DFT results

Calculations on the reaction O-La(C5H5)2* + O3 → O-La(C5H5)(C5H5O3)* (oxidant's insertion; following O-H* + LaCp3 → O-La(C5H5)2* + CpH; the grafted La is bonded to two O and two OH of the surface) on hydroxylated (101) surface of α-cristobalite SiO₂, 4.9 OH nm⁻², all single silanols (in-plane supercell area 1.63 nm²) with rev-vdW-DF2//r2SCAN+rVV10 (remark: not checked against measurements; its electronic state is in doubt) yield an E_ads before reaction (negative = bound) of -0.49 eV. Calculations on the reaction SiH3CH3(g) + H* → SiH2CH3* + H2(g) (exchange with a surface group; the two bonds swap partners) at a surface Si atom on H-terminated Si(111) (in-plane supercell area 1.15 nm²) with ωB97M-V//r2SCAN+rVV10 (remark: not checked against measurements) yield an E_ads before reaction (negative = bound) of -0.22 eV, an overall reaction energy, from separated reactants to separated products of -0.16 eV, a reaction energy from separated reactants to adsorbed products, before desorption of -0.20 eV and a desorption energy of the gaseous product of 0.04 eV.